First-principles data

At the GGA-PBEsol level, PdAuCuSn2 (P3m1, no. 156) shows a lowest optical phonon at the zone centre (negative if imaginary) of 36.61 cm⁻¹, a resistivity from phonons at 300 K (in the basal plane) of 19.89 μΩ cm, a resistivity from phonons at 300 K (along c) of 35.66 μΩ cm, an electron-phonon coupling constant λ of 0.654 and an electrons' mean free path at 300 K of 5.771 nm. According to GGA-PBEsol, CdSe (R3m) (-2% uniaxial strain along [1-100]) has a lowest optical phonon at the zone centre (negative if imaginary) of 23.40 cm⁻¹. According to vdW-DF-cx, LiVCoAl (F-43m) (+2.4% biaxial strain in the (001) plane, other dimensions held) has a lowest optical phonon at the zone centre (negative if imaginary) of 212.9 cm⁻¹. At the r²SCAN level, Y2Sc2Se3S (Pm, no. 6) (biaxial ε∥ = -2%, (001) plane) shows a lowest optical phonon at the zone centre (negative if imaginary) of 102.1 cm⁻¹. At the rVV10 level, ZnAsS3 (C2/m) shows a lowest optical phonon at the zone centre (negative if imaginary) of 31.84 cm⁻¹. According to r²SCAN, AgZn2Ga (R3m, no. 160) ([1-100]–[11-20] shear strain: +1.12%) has a lowest optical phonon at the zone centre (negative if imaginary) of 55.11 cm⁻¹. According to GGA-PBEsol, W5TaAl2 (P-4m2) has a lowest optical phonon at the zone centre (negative if imaginary) of 120.9 cm⁻¹, a resistivity from phonons at 300 K (in the basal plane) of 25.56 μΩ cm, a resistivity from phonons at 300 K (along c) of 28.03 μΩ cm, an electron-phonon coupling constant λ of 0.273 and an electrons' mean free path at 300 K of 7.977 nm. According to GGA-PBEsol, Y3GaN (Pm-3m) has a lowest optical phonon at the zone centre (negative if imaginary) of 108.1 cm⁻¹, an electron-phonon coupling constant λ of 0.227 and an electrons' mean free path at 300 K of 9.364 nm. According to GGA-PBEsol, ZnSc2ZrN4 (I-4, no. 82) has a lowest optical phonon at the zone centre (negative if imaginary) of 160.5 cm⁻¹. At the r²SCAN level, Cu2InGaTe4 (I-42m, no. 121) (biaxial ε∥ = +1%, (001) plane) shows a lowest optical phonon at the zone centre (negative if imaginary) of 51.73 cm⁻¹. According to GGA-PBEsol, BaPt2BAs (I4mm) has a lowest optical phonon at the zone centre (negative if imaginary) of -41.38 cm⁻¹. According to GGA-PBEsol, ScHfRuPt (F-43m) has a lowest optical phonon at the zone centre (negative if imaginary) of 114.6 cm⁻¹.